First-principles data

PtTeCl2 (P21/m)
functional: rVV10
calculated band gap: 1.17 eV

SnTiZrS6 (P3m1)
functional: GW (G0W0@HSE06)
calculated band gap: 1.63 eV